{"formula": "MgZn4Se5", "sg": "P3m1", "case": "(11-20) surface", "xc": "r²SCAN", "IP [eV]": 6.04}
{"formula": "orthorhombic Bi1 Li1 O2", "sg": "#45", "case": "(100)-oriented surface", "xc": "r²SCAN", "IP [eV]": 5.36}
{"formula": "monoclinic Ge1 Hg1 Rb2 Te6 Zn2", "sg": "#15", "case": "(001)-oriented surface", "xc": "r²SCAN", "IP [eV]": 4.44}
{"formula": "cubic Lu2O3", "case": "(111)-oriented surface", "xc": "r²SCAN", "IP [eV]": 5.67}
{"formula": "rhombohedral In1 P1 Si8", "sg": "#160", "case": "(11-20)-oriented surface", "xc": "r²SCAN", "IP [eV]": 5.19}
{"formula": "Ga2SbAs", "sg": "Pna21", "case": "(120) surface", "xc": "r²SCAN+rVV10", "IP [eV]": 4.90}
{"formula": "Ga4BiSb3", "sg": "Pmn21", "case": "(010) surface", "xc": "r²SCAN", "IP [eV]": 4.41}
{"formula": "trigonal Ba2 Ge3 O8", "sg": "#147", "case": "(0001)-oriented surface", "xc": "r²SCAN", "IP [eV]": 4.52}
{"formula": "monoclinic F1 O4 Tm3", "sg": "#12", "case": "(001)-oriented surface", "xc": "r²SCAN", "remark": "4f levels left out", "IP [eV]": 6.45}
{"formula": "monoclinic S3 Sc2", "sg": "#12", "case": "(10-1)-oriented surface", "xc": "r²SCAN", "IP [eV]": 6.24}
{"formula": "monoclinic Se2 Te1", "sg": "#13", "case": "(001)-oriented surface", "xc": "r²SCAN", "IP [eV]": 5.37}
{"formula": "tetragonal Ag1 Mg1 Sb1", "sg": "#120", "case": "(001)-oriented surface", "xc": "r²SCAN", "IP [eV]": 4.42}
{"formula": "alpha-TeO2", "sg": "P41212", "case": "(101) surface", "xc": "r²SCAN", "IP [eV]": 6.34}
{"formula": "orthorhombic Ca1 N2 Si1", "sg": "#33", "case": "(100)-oriented surface", "xc": "r²SCAN", "IP [eV]": 3.46}
{"formula": "orthorhombic Al1 Ba1 N1 O1", "sg": "#61", "case": "(001)-oriented surface", "xc": "r²SCAN+rVV10", "IP [eV]": 2.82}
{"formula": "rhombohedral K1 Pr1 S2", "sg": "#166", "case": "(10-14)-oriented surface", "xc": "r²SCAN+rVV10", "remark": "4f levels left out", "IP [eV]": 4.93}
{"formula": "triclinic Au2 O8 Pd5", "sg": "#2", "case": "(103)-oriented surface", "xc": "r²SCAN", "IP [eV]": 5.72}
{"formula": "monoclinic Na2 S3 Sn1", "sg": "#12", "case": "(10-1)-oriented surface", "xc": "r²SCAN+rVV10", "IP [eV]": 5.60}
{"formula": "rhombohedral As2 Ca1 Sn2", "sg": "#166", "case": "(0001)-oriented surface", "xc": "r²SCAN", "IP [eV]": 3.75}
{"formula": "β-LuBO3", "case": "(10-14)-oriented surface", "xc": "r²SCAN", "IP [eV]": 6.53}
{"formula": "Zn3TeO6", "sg": "R-3", "case": "(11-20) surface", "xc": "r²SCAN", "IP [eV]": 6.69}
{"formula": "monoclinic Sn1 Sr1 Te2", "sg": "#12", "case": "(31-1)-oriented surface", "xc": "r²SCAN", "IP [eV]": 4.38}
{"formula": "monoclinic Ag1 Al1 Cu2 Ge1 S5", "sg": "#9", "case": "(010)-oriented surface", "xc": "r²SCAN", "IP [eV]": 5.40}
{"formula": "tetragonal SiS2", "case": "(110)-oriented surface", "xc": "r²SCAN", "IP [eV]": 7.03}
{"formula": "K3CuO3", "sg": "P-1", "case": "(111) surface", "xc": "r²SCAN+U", "IP [eV]": 2.10}
{"formula": "defect chalcopyrite CdAl2Te4", "sg": "#82", "case": "(100)-oriented surface", "xc": "r²SCAN+rVV10", "IP [eV]": 5.59}
{"formula": "rhombohedral As2 K2 Na2 Zn1", "sg": "#166", "case": "(10-11)-oriented surface", "xc": "r²SCAN+rVV10", "IP [eV]": 2.40}
{"formula": "monoclinic As2 Ge2 S7", "sg": "#7", "case": "(100)-oriented surface", "xc": "r²SCAN", "IP [eV]": 6.69}
{"formula": "monoclinic Cu1 La1 Se1 Te1", "sg": "#14", "case": "(11-1)-oriented surface", "xc": "r²SCAN+rVV10", "IP [eV]": 4.81}
{"formula": "monoclinic As8 Cd1 In4 Sn2 Zn1", "sg": "#5", "case": "(102)-oriented surface", "xc": "r²SCAN+rVV10", "IP [eV]": 5.07}
{"formula": "orthorhombic As1 Cd1 P1 Zn1", "sg": "#19", "case": "(100)-oriented surface", "xc": "r²SCAN", "IP [eV]": 5.17}
{"formula": "orthorhombic Ga2 Mg1 N4 Si1", "sg": "#31", "case": "(110)-oriented surface", "xc": "r²SCAN", "IP [eV]": 5.16}